First-principles data

Within SCAN, InGa$_{3}$As$_{2}$Bi$_{2}$ (Pmm2, no. 25) is found to have a D(E) averaged from about 0.2 eV below to about 0.2 eV above E$_{F}$ of 0.053 states/eV per atom.

rhombohedral S (R-3) (-2.25% biaxial strain in the (11-20) plane) was studied in PET-MAD-S 1.6+D3(BJ) (machine-learned potential), where its strain energy E$_{s}$ equals 1.569 meV/atom and its avg. in-plane stress (+ = tension) equals -0.529 GPa.

B6As5Sb (Cm) (-2% biaxial strain in the (001) plane) was studied in GLLB-SC, where its electron effective mass m* equals 0.30 m_0.

ZnO (P3m1, no. 156) (+2.4% uniaxial strain along [11-20]) was studied in HSE06 hybrid DFT, where its computed minimum direct band gap equals 2.368 eV and its median optical transition energy equals 10.06 eV. Experiment gives unstrained ZnO (P63mc) a band gap of 3.34 eV.